Simulation summary

Compound  Space group  System  Method  Remark  Result
CH2CHCHCH2CHCHCHCH ring adsorbed on Rh(100)  -  -  rev-vdW-DF2  -  shortest bond from adsorbate C to surface Rh 2.10 Å; longest C-C bond length within the adsorbate 1.53 Å
an N vacancy with added 2 H near the interface of SiO2 on the polar faces of GaN  -  1.3 Å into the GaN from interface 1, the Ga face, (0001), of GaN against SiO2  r2SCAN  one site in one model; the defect moves or rebonds away from this site; includes a wider rearrangement of the stack; an unsure charge correction; its depth differs with its charge; not checked against measurements  binding energy (positive if bound) relative to 2 separate atoms of interstitial H 4.8 Å into the GaN (Fermi level at mid-gap of GaN) 2.33 eV
reaction Cu(iPr-amd)* → Cu(CH3CH(CH2)NC(CH3)NCH(CH3)CH3)* + H* on Al-terminated θ-CuAl2(001) precovered with 5.5 C2H5 per nm²  -  1.83 nm² cell, iPr-amd: N,N'-diisopropylacetamidinate  RPBE//rev-vdW-DF2  the surface itself rearranges; the layer rearranges into a higher form than its reference, and a lower one may exist; an adsorbed state may be short-lived; the reactant is unbound in this method, so this means little  activation barrier from the adsorbed reactant 2.11 eV
wurtzite cadmium selenide  -  substitutional Bi impurity at the Se site  HSE06  not checked against measurements  highest stable charge 3 e; lowest stable charge -1 e
aqueous cleavage of the Si-N bond of Si(OSi(OH)3)(OH)2-NHSiH3 (a cluster model of nitride with silica on it) by HF2⁻ with NH4⁺  -  1 M pre-complexed etchant, +3 explicit H2O, associative route  ωB97M-V/SMD//B3LYP-D4  this method missed its lab check  electronic energy of the reactant complex relative to the separated reactants -67.2 kJ/mol; electronic energy of the first transition state relative to the separated reactants (Si-F forms) -47.9 kJ/mol; electronic energy of the intermediate relative to the separated reactants (adduct) -100.7 kJ/mol; electronic energy of the second transition state relative to the separated reactants (Si-N breaks) -89.8 kJ/mol; electronic energy of the product complex relative to the separated reactants -109.4 kJ/mol
heavily vanadium-doped 3C-SiC (F-43m, doping concentration 3.0×10²¹ cm⁻³, 6.25% Si-site substitution)  -  neutral impurities periodically arranged on sites of -42m symmetry, undoped crystal's r2SCAN cell dimensions, no spin-orbit interaction  HSE06 on r2SCAN geometries  not checked against measurements  calculated band gap of the undoped host 2.223 eV
Pca2₁ Hf0.5Zr0.5O2 with 3.12% Zn on cation sites, compensated by vacancies on 1.56% of O sites  -  film orientation (111), -2% biaxial strain, Zr16Hf15ZnO63 simulation cell, one quasi-random structure  r2SCAN  not checked against measurements  calculated band gap (counting any defect levels) 4.04 eV
a-InGaZnO (In:Ga:Zn = 2:1:3)  -  Zn atom (bonded to 4 O; 3.93 Å from the defect) at an O vacancy (charge +2; the missing O was bonded to 2 In and 2 Zn; nearest metals Zn at 2.1 Å, In at 2.3 Å, In at 2.3 Å, Zn at 2.4 Å and Zn at 3.5 Å)  LAK on r2SCAN geometries  such values missed their lab check; a learned potential made the glass; the sign means little, as η is near 1  quadrupole coupling C_Q of ⁶⁷Zn -16.9 MHz
monoclinic hafnia  -  defect pair of a Cu interstitial and a substitutional In impurity at the Hf site, q = -1, S = 1/2, approximately C1 symmetry  r2SCAN on HSE06 geometries  this charge is never the stable one  net spin on all the Cu atoms 0.27 electrons; net spin on all the Hf atoms 0.36 electrons; net spin on all the In atoms 0.00 electrons; net spin on all the O atoms 0.37 electrons
δ-ZnCl2(100)  -  reaction Zn(tfac)* + Cl* → Zn vacancy + ZnCl(tfac)(g) (tfac = trifluoroacetylacetonate) at a top Zn atom (originally bonded to 4 Cl), 1.82 nm² cell  rev-vdW-DF2//r2SCAN+rVV10  not checked against measurements  desorption energy of the etch product 1.94 eV
A-lanthana  -  substitutional Sn impurity at the La site, charge -2, spin 1/2, about C1 symmetry, nucleus: La with 7 O at 2.34 to 3.04 Å, 3.67 Å from the atom with the most spin  HSE06  this charge is never the stable one; the isotropic part lacks core polarization  isotropic ¹³⁹La hyperfine coupling a 19.6 MHz; axial ¹³⁹La hyperfine coupling b (A∥ = a + 2b) 4.75 MHz
adsorbate-free wurtzite-type ZnO(10-10)  -  Mo atom (in ClMoO2; bonded to 2 O and Cl, and to 2 O of the surface) of reacted MoO2Cl2 (split into ClMoO2 (on O and Zn) and Cl (on Zn)), θ = 0.75 nm⁻²  r2SCAN ΔSCF on r2SCAN+rVV10 geometries  not checked against measurements; other products may be lower; less sure for a transition metal in a compound  initial-state part of the Mo 3d5/2 shift (relative to Mo bonded to 2 O and 2 Cl in gaseous MoO2Cl2) -0.57 eV
the second transition state in the aqueous cleavage of the Si-C bond of Si(OH)3-CH2Si(OH)3 (a cluster model of SiC or SiCO) by HF  -  3 further explicit waters, etchant at 1 mol/L, associative path; at this point: Si-C breaks and 3 H transfers  ωB97M-V/SMD//B3LYP-D4  -  Si-C Wiberg bond order (bond to the leaving group) 0.14; intrinsic atomic orbital charge on the central Si 1.96 e; intrinsic atomic orbital charge on the leaving C -1.28 e
Ia-3 phase of In2O3 with phosphorus incorporated at 3.12% of its indium sites (9.5×10²⁰ dopants per cm³)  -  periodic neutral impurity centers of point group 2, first coordination shell of 6 O, pristine r2SCAN lattice vectors, non-SOC calculation  LAK on r2SCAN geometries  not checked against measurements  number of free electrons per dopant 2
bare Mo(110)  -  band of the N-H stretch of NH bonded to C and two Mo (one mode per cell) at the reacting site after the step aniline → NHPh* + H* (aniline dissociates at a bond to H), 1.1 nm² cell  r2SCAN+rVV10  the product may have lower forms  mean length of the stretching bonds 1.019 Å; Cartesian force constant between the bond's two atoms (along the bond) 38.9 eV/Å²
a Ge vacancy near the interface of SiO2 on Si0.75Ge0.25(110) strained to Si  -  4.6 Å into the Si0.75Ge0.25 from interface 2, at a site bonded to 4 Si, Fermi level at the VBM of Si0.75Ge0.25, against Ge  HISS  one site in one model; a nearby site is lower; a lower state of another sort isn't counted; includes a wider rearrangement of the stack; the carrier is trapped on other atoms nearby; its rebonding leaves an atom further out short of a bond; not checked against measurements  formation energy (charge -1) 6.36 eV
bare Ag(111)  -  Cl atom (bonded to 3 Ag of the surface) of the adsorbed product of the step MoCl5 → MoCl4* + Cl*, coverage 0.87 per nm²  r2SCAN ΔSCF on r2SCAN+rVV10 geometries  its lab check passed, but had no case like this; may be in another magnetic state; the product may have lower forms  core-level Cl 2p3/2 binding energy (from the Fermi level, calibrated to one measured line) 196.06 eV
baddeleyite (zirconium dioxide)  -  defect pair of the O self-interstitial and a substitutional Ti impurity at the Zr site, lowest-energy configuration for each charge state  DD-r2SCAN  not checked against measurements  relaxation volume (charge 0) 3.9 Å³; slope of the formation energy with tensile biaxial strain in the (001) plane (charge 0) 155 meV/%; slope of the formation energy with tensile strain under uniaxial stress along [100] (charge 0) -38 meV/%
BN  F-43m  O on N's site next to a vacancy of B, charge 0, spin 1, about C3v symmetry, nucleus: B with 4 N at 1.51 to 1.58 Å, 1.51 Å from the atom with the most spin, mean of 3 alike  HSE06  in a test radical the isotropic part was over 25% off the all-electron value  isotropic ¹¹B hyperfine coupling a -8.41 MHz; axial ¹¹B hyperfine coupling b (A∥ = a + 2b) 1.14 MHz
GaN (wurtzite), Ca content 16.7% and Hf content 16.7% of cation sites  -  +2% biaxially strained (0001) film, disorder represented by a single Ga32Ca8Hf8N48 SQS, concerted polarization flip through the flat-layered hexagonal structure  PBEsol  not checked against measurements  switching barrier 231.2 meV per formula unit; energy of the reversed state relative to the start, with the dopants left in place -1.5 meV per formula unit; spontaneous polarization (half the charge switched along c) 104.2 μC/cm²
the reaction SiH3Cl* → SiH3* + Cl* on Si-terminated MnP-type RhSi(011) (axes b < a < c) precovered with 8.8 Cl per nm²  -  1.58 nm² cell  rev-vdW-DF2  not checked against measurements  reaction energy (each species adsorbed separately) -0.33 eV
vacant O site with NH introduced, near the interface of amorphous SiO2 on amorphous InGaZnO4  -  3.3 Å deep in a-InGaZnO4, measured from interface 1  HISS  one site in one model; a metastable level in HSE06; the passivant doesn't stay bonded at the defect; includes a wider rearrangement of the stack; an unsure charge correction; its depth differs with its charge; the same calculation in HSE06 missed its lab check  transition level above valence band of amorphous InGaZnO4 (+6/+5) 1.99 eV; transition level above valence band of amorphous InGaZnO4 (+5/+4) 1.49 eV; transition level above valence band of amorphous InGaZnO4 (+4/+3) 2.47 eV
GaN(0001) (0.75 ML NH2 + 0.25 ML NH3, occupying all Ga top sites)  -  etch step *Ga + *NH2 + HF(g) + NH3(g) → *Ga-F + NH3(g) + NH3(g) (HF turning NH2 into NH3, with NH3 as the proton's relay), surface area of 1.05 nm² per cell  rev-vdW-DF2//r2SCAN+rVV10  not checked against measurements; the polar slab has an unscreened field  activation barrier (from an intermediate) 1.37 eV; transition-state energy (relative to the separated reactants) 0.07 eV; reverse barrier (from an intermediate) 0.73 eV
thermal ALD of NiSi on Ni/Si-terminated NiSi(111) from Ni(EtCp)2, then SiH2I2  -  doses: 10 Pa for 2 s then 100 Pa for 10 s, with 5 s purges  a mean-field microkinetic model on r2SCAN+rVV10//rev-vdW-DF2 (worse than guessing on published processes)  this model missed its lab check; growth from the precursor alone may be false; the model has no sink for the precursor's carbon, so any that stays limits growth; some by-products' volatility is assumed; no growth of NiSi, with solid SiC favoured; that may be false, as this functional puts deposition too far uphill  net Ni growth per cycle (200 °C) 0.066 atoms/nm²; net Si growth per cycle (200 °C) 0.042 atoms/nm²